r²SCAN molecular dynamics run on TiN(100) slab, bare before N was replaced by 3 Cl at 2.8 per nm², recoil ejection of TiCl4 from the surface, kick along the outward normal to the group TiCl4 as a whole with ligands that it shared with its neighbours, which has 1 Ti-N and 4 Cl-Ti bonds to the surface and whose Ti lies 0.48 Å below the highest atom, 0.71 nm² cell at 0 K, one trajectory after a recoil of 8.415 eV finished: peak restoring force on the TiCl4 group = 5.32 eV/Å, increase in TiCl4 height at maximum force F_max = 0.460 Å, ejection angle from the surface normal as the TiCl4 clears the surface = 1 °, lateral kinetic energy of TiCl4 as it clears the surface = 0.00 eV, internal (rotational + vibrational) kinetic energy of the ejected TiCl4 as it comes clear = 0.74 eV, kinetic energy of the substrate when the TiCl4 group clears the surface = 0.94 eV